DFT results

an isolated pair of neutral N and Na atoms, lowest electronic state found, relative to the separate atoms by scalar-relativistic MP2 (remark: not checked against measurements) => E_int at R = 1.3 Å 6.951 eV, E_int at R = 1.4 Å 4.857 eV, E_int at R = 1.5 Å 2.774 eV, E_int at R = 1.6 Å 1.408 eV, E_int at R = 1.8 Å 0.026 eV
gaseous Ru(C6H6)(cod), name: (benzene)(1,5-cyclooctadiene)ruthenium by ωB97M-V without VV10//ωB97X-D3(BJ) => μ 2.40 D
gaseous SbI3⁺, doublet, rearranged, cation of: antimony triiodide by ωB97X-D3(BJ) => Hirshfeld charge q(Sb) 0.47 e, lowest net atomic charge on I from Hirshfeld population analysis 0.08 e, highest Hirshfeld charge on any I atom 0.22 e, Hirshfeld ρs(Sb) 0.00, min. Hirshfeld spin on one I atom -0.01, maximum Hirshfeld atomic spin population for I 0.50
alpha-quartz SiO₂ (space group #154), complex formed by Si-site P and an O vacancy, net spin 1 μB at charge 0 and 0 μB at charge -1, in a metastable form at charge -1 by DD-r2SCAN (remark: such barriers missed their lab check, and real ones can be far lower) => Eb,n (classical, CC diagram, q = 0 before capture) 0.13 eV, nonradiative electron capture barrier in the Marcus approximation, charge state 0 before capture 0.16 eV